Calculations on a neutral Al vacancy in Pd5Al3 (space group P63/mcm) (32-atom cell) with DFT-PBEsol yield a density of states N(E) averaged over approximately EF ± 0.4 eV of 0.389 states/eV per atom.
Calculations on cubic Laves phase YCo2 (space group Fd-3m) with DFT-PBEsol yield a density of states N(E) averaged over approximately EF ± 0.4 eV of 1.257 states/eV per atom, a spin polarization around the Fermi energy of -45.23 % and a largest atomic spin magnetic moment of 0.965 μB.
Calculations on a neutral iron-site vacancy (V(Fe)) (site 2 of 2) in Fe3RhSb8 (space group P2/m) (24-atom supercell) with OFR2 yield a density of states N(E) averaged over approximately EF ± 0.4 eV of 0.578 states/eV per atom, a spin polarization around the Fermi energy of -2.12 %, a net μ_spin per cell of 1.519 μB and a largest atomic spin magnetic moment of 0.665 μB.
Calculations on Zr4CuC2 (space group Cmcm) with DFT (r2SCAN) yield a density of states N(E) averaged over approximately EF ± 0.4 eV of 0.577 states/eV per atom.
With rVV10, we obtain for BiSb2GaTe6 (space group P1) (remark: doubtful: the cell's symmetry or starting geometry may have kept it from a lower structure) a density of states N(E) averaged over approximately EF ± 0.4 eV of 0.309 states/eV per atom.
Calculations on Sn substituting for Al in L12 TiAl3 (space group Pm-3m) (1 in 24) with r2SCAN+rVV10 yield a density of states N(E) averaged over approximately EF ± 0.4 eV of 0.538 states/eV per atom.
Calculations on a neutral zinc-site vacancy (V(Zn)) (site 5 of 5) in La2Zn7Ga (space group P-4m2) (30-atom supercell) with DFT-PBEsol yield a density of states N(E) averaged over approximately EF ± 0.4 eV of 0.625 states/eV per atom.
Calculations on a palladium-on-copper substitution (Pd(Cu)) in NbIrCu4 (space group F-43m) (1 out of 16) with DFT (LDA) yield a density of states N(E) averaged over approximately EF ± 0.4 eV of 0.417 states/eV per atom.
Calculations on CoCuIn3 (space group P3m1) with r2SCAN+rVV10 yield a density of states N(E) averaged over approximately EF ± 0.4 eV of 0.403 states/eV per atom.
With DFT-PBEsol, we obtain for a copper-on-aluminum substitution (Cu(Al)) in B20 PdAl (1 out of 16) a density of states N(E) averaged over approximately EF ± 0.4 eV of 0.335 states/eV per atom.
Calculations on a zirconium-on-tantalum substitution (Zr(Ta)) in alpha-Ta2C (space group P-3m1) (1 out of 18) with hybrid DFT (HSE06) yield a density of states N(E) averaged over approximately EF ± 0.4 eV of 0.187 states/eV per atom.
Calculations on a tantalum-on-titanium substitution (Ta(Ti)) (site 1 of 3) in Ti4Ni2P3 (space group Amm2) (1 out of 16) with rev-vdW-DF2 yield a density of states N(E) averaged over approximately EF ± 0.4 eV of 0.581 states/eV per atom.
Calculations on Y2RuCoSi2 (space group P-4m2) with DFT (LDA) yield a density of states N(E) averaged over approximately EF ± 0.4 eV of 0.609 states/eV per atom.
Calculations on Si substituting for C (site 2 of 6) in Al4Hf2ZrC6 (space group R3m) (1 in 24) with hybrid DFT (HSE06) yield a density of states N(E) averaged over approximately EF ± 0.4 eV of 0.105 states/eV per atom.
Calculations on Zn substituting for Cu in Au2CuIn2Sn (space group P-4m2) (1 in 4) with DFT-PBEsol yield a density of states N(E) averaged over approximately EF ± 0.4 eV of 0.357 states/eV per atom.
With DFT (r2SCAN), we obtain for a neutral palladium-site vacancy (V(Pd)) (next to 2 Ca, 8 Pd and 2 Y) in CaYPd6 (space group P4/mmm) (32-atom supercell) a density of states N(E) averaged over approximately EF ± 0.4 eV of 0.598 states/eV per atom.
With hybrid DFT (HSE06), we obtain for a neutral germanium-site vacancy (V(Ge)) (site 3 of 3) in ordered Sn0.125Ge0.875 (space group R3) (32-atom supercell) a density of states N(E) averaged over approximately EF ± 0.4 eV of 0.191 states/eV per atom.
With hybrid DFT (HSE06), we obtain for ordered AmAs0.75P0.25 (space group Pm-3m) a density of states N(E) averaged over approximately EF ± 0.4 eV of 0.346 states/eV per atom, a spin polarization around the Fermi energy of 87.42 % and a largest atomic spin magnetic moment of 6.112 μB.
With r2SCAN+rVV10, we obtain for a neutral Pd vacancy (9-fold site) in Pd3Se (space group P1) (32-atom cell) a density of states N(E) averaged over approximately EF ± 0.4 eV of 0.482 states/eV per atom.
With BEEF-vdW, we obtain for a tantalum-on-niobium substitution (Ta(Nb)) in TiNbGaC (space group P-6m2) (1 out of 8) a density of states N(E) averaged over approximately EF ± 0.4 eV of 0.349 states/eV per atom.
Calculations on ZrV2Mn (space group Immm) with DFT-PBEsol yield a density of states N(E) averaged over approximately EF ± 0.4 eV of 1.065 states/eV per atom, a GH of 42.15 GPa, an aggregate Young's modulus Y (VRH) of 117.0 GPa, a VRH Poisson's ratio of 0.388, a polycrystalline longitudinal sound velocity of 5.661 km/s and an aggregate shear-wave velocity VS of 2.418 km/s.
Calculations on Al substituting for Zn in RhPt2Zn4 (space group I4/mmm) (12.5% Al) with rev-vdW-DF2 yield a density of states N(E) averaged over approximately EF ± 0.4 eV of 0.289 states/eV per atom.
With r2SCAN+SOC, we obtain for Ga3Al3N5As (space group P3m1) a density of states N(E) averaged over approximately EF ± 0.4 eV of 0.113 states/eV per atom.
Calculations on Sc3SnS2 (space group C2/m) with WC yield a density of states N(E) averaged over approximately EF ± 0.4 eV of 0.597 states/eV per atom.